{"formula": "an extra Mg atom in hydrogenated amorphous silicon, with 10% H", "case": "Fermi level at mid-gap", "xc": "DD-PBE0 on r2SCAN geometries", "remark": "not checked against measurements; a learned potential made the glass; no lower charge was tried", "minimum-energy charge state q [e]": 0.00}
{"formula": "elemental silicon", "sg": "Fd-3m, #227", "case": "cobalt interstitial at the Lomer edge dislocation, Burgers vector 1/2⟨110⟩, line along ⟨110⟩, glide plane (001), core structure: 5/7 ring, one defect per 15.4 Å of line", "xc": "HSE06 on r2SCAN geometries", "remark": "not checked against measurements; the crystal between the cell's cores is strongly sheared", "equilibrium charge state q at the dislocation core for E_F = E_VBM + E_g/2 [e]": 1, "ground-state charge of the defect in bulk material away from the dislocation, E_F at the middle of the band gap [e]": 1, "ε(+1/0) − E_VBM,bulk at the core [eV]": 0.82, "charge transition level ε(+1/0) in the bulk, relative to the VBM [eV]": 1.13}
{"formula": "Al_i in amorphous Al3O3N", "case": "E_F = E_g/2 above the VBM", "xc": "HSE06 on r2SCAN geometries", "remark": "not checked against measurements; a learned potential made the glass", "minimum-energy charge state q [e]": 3}
{"formula": "Rb_i in amorphous SiO2", "case": "E_F = E_g/2 above the VBM", "xc": "PBEsol on r2SCAN geometries", "remark": "not checked against measurements; a learned potential made the glass", "minimum-energy charge state q [e]": 1}